{"formula": "ordered Hf0.75Ti0.25Zn", "sg": "Im-3m", "xc": "PBEsol+SOC", "density of states within about 0.4 eV of the Fermi energy [states/eV per atom]": 0.555}
{"formula": "LaNiCu2", "sg": "R3m", "xc": "r2SCAN", "heat of formation [eV atom⁻¹]": -0.19}
{"formula": "Li5AgCu4", "sg": "Cmmm", "case": "-0.75% uniaxial strain along [100]", "xc": "PBEsol", "lowest q = 0 optical phonon frequency ν_opt (minus sign if imaginary) [cm^-1]": 59.01}
{"formula": "LaPtSbO6", "sg": "P312", "case": "-1.6% equibiaxial strain in (0001)", "xc": "HSE06", "theoretical bandgap [eV]": 4.26}
{"formula": "CsKZrF6", "sg": "P312", "xc": "r2SCAN", "remark": "without LO-TO splitting", "maximum zone-center phonon frequency (no LO-TO splitting) [cm^-1]": 566}
{"formula": "hexagonal Fe3Sn", "case": "+1.8% shear deformation between [11-20] and [0001]", "xc": "PBEsol", "remark": "without LO-TO splitting", "maximum zone-center phonon frequency (no LO-TO splitting) [cm^-1]": 272}
{"formula": "IrRhZnSn", "sg": "F-43m", "xc": "r2SCAN", "atomic volume [Å^3/atom]": 15.1}
{"formula": "ordered TiSSe0.5Te0.5", "sg": "P3m1", "xc": "r2SCAN+rVV10", "heat of formation [eV atom⁻¹]": -1.32}
{"formula": "NaScBi2O6", "sg": "R3", "xc": "r2SCAN+D3(BJ)", "remark": "doubtful", "static dielectric constant κ": 21.3}
{"formula": "ScAuIn5", "sg": "P4/mmm", "xc": "PET-OMAD-S (machine-learned potential)", "lowest q = 0 optical phonon frequency ν_opt (minus sign if imaginary) [cm^-1]": 49.59}
{"formula": "Nb4PdAg", "sg": "Cmmm", "xc": "HSE06", "density of states within about 0.2 eV of the Fermi energy [states/eV per atom]": 0.483}
{"formula": "Fe2CoGe", "sg": "P4/mmm", "case": "+1% biaxial (100) strain at constant perpendicular cell length", "xc": "r2SCAN", "density of states within about 0.2 eV of the Fermi energy [states/eV per atom]": 0.597, "mean Fermi velocity ⟨v_F⟩ [10⁵ m/s]": 4.468, "spin polarisation in the vicinity of the Fermi level [%]": -43.75, "maximum local spin moment [μ_B]": 2.936, "E_strain [meV atom⁻¹]": 2.417, "half-trace of the in-plane stress tensor (compression negative) [GPa]": 3.304}
{"formula": "B2Al4AsSb5", "sg": "P3m1", "xc": "PET-OMAD-S (machine-learned potential)", "lowest q = 0 optical phonon frequency ν_opt (minus sign if imaginary) [cm^-1]": 29.90}
{"formula": "gallium sesquiselenide", "sg": "Pnma", "xc": "r2SCAN+rVV10", "remark": "without LO-TO splitting", "maximum zone-center phonon frequency (no LO-TO splitting) [cm^-1]": 318}
{"formula": "SrZnSn", "sg": "P63/mmc", "xc": "r2SCAN+rVV10+SOC", "heat of formation [eV atom⁻¹]": -0.63}
{"formula": "MoTaNbC3", "sg": "P-3m1", "xc": "PBEsol", "lowest q = 0 optical phonon frequency ν_opt (minus sign if imaginary) [cm^-1]": 78.55}
{"formula": "Ti3Ni2PdGe3", "sg": "Amm2", "xc": "r2SCAN-L", "atomic volume [Å^3/atom]": 14.5}
{"formula": "Rb2SrCdCl6", "sg": "Fm-3m", "xc": "PBEsol", "lowest q = 0 optical phonon frequency ν_opt (minus sign if imaginary) [cm^-1]": -56.91, "average ε_∞": 2.833, "directionally averaged long-wavelength refractive index": 1.683, "Δn (n_e − n_o)": 0.000}
{"formula": "ZrCuIn", "sg": "P6_3mc", "xc": "SevenNet-l3i5 (machine-learned potential)", "remark": "doubtful: it relaxed to a cell whose proportions differ from the given one's by over 8%", "lowest q = 0 optical phonon frequency ν_opt (minus sign if imaginary) [cm^-1]": 77.00}
{"formula": "Sr2SSe", "sg": "P4/mmm", "xc": "LDA", "theoretical bandgap [eV]": 1.98}
{"formula": "ordered Cs0.5K0.5InO", "sg": "Cm", "xc": "HISS", "theoretical bandgap [eV]": 1.41}
{"formula": "Ni5Sn", "sg": "Cmmm", "xc": "HSE06", "lowest q = 0 optical phonon frequency ν_opt (minus sign if imaginary) [cm^-1]": 139.4}
{"formula": "PdAg3N", "sg": "Pm-3m", "xc": "SevenNet-l3i5 (machine-learned potential)", "bulk modulus B [GPa]": 147}
{"formula": "Y2Zn6Ga", "sg": "P-3m1", "xc": "r2SCAN+SOC", "theoretical bandgap [eV]": 0.00}